In9Ag3Sr in C2/m, monoclinic by r2SCAN -> unscreened plasma energy of free electrons 5.70 eV, least unscreened plasma energy over polarisations 4.85 eV, lowest plasmon 10.75 eV, plasmonic quality −ε1/ε2 at 633 nm 1.1, sunlight absorbed by an opaque piece 19 %, daylight through a 10 nm film 15 %
GaNiCo2N in P4/mmm, tetragonal by r2SCAN -> shear modulus 68.3 GPa, Young's modulus 186 GPa, Poisson ratio 0.36, density 8.32 g/cm³, hydrostatic bulk modulus 218 GPa, universal anisotropy index 2.1
Sn3InBa2 in Fmmm, orthorhombic by r2SCAN -> nearest neighbours (In–Sn) 2.82 Å, nearest neighbours (Ba–Sn) 3.68 Å
Al5IrMg in P4/mmm, tetragonal by r2SCAN -> interband ε2 (3 eV) 12, interband ε2 (5 eV) 7.8
LaCe2GeN5 in I4/mcm by r2SCAN -> hole mass (in the ab plane) 0.74 m_e, hole mass (along c) 0.51 m_e
Bi5O7(NO3) in P21/c by r2SCAN + SOC -> valence spin splitting 0.00 meV, valence spin splitting coefficient α 0.00 eV Å, conduction spin splitting 0.00 meV, conduction spin splitting coefficient α 0.00 eV Å
Zn3Pt2Sr in P6/mmm, hexagonal by r2SCAN -> states at Fermi level with spin-orbit coupling 0.38 per eV per atom
Y6P3SeS2 in C2/m, monoclinic by r2SCAN -> field gradient Vzz (Se) -1.28 ×10²¹ V/m², field gradient's asymmetry (Se) 0.80, field gradient Vzz (S) -0.49 ×10²¹ V/m², field gradient's asymmetry (S) 0.49, quadrupole coupling size (S) 0.817 MHz, highest NQR line (S) 0.425 MHz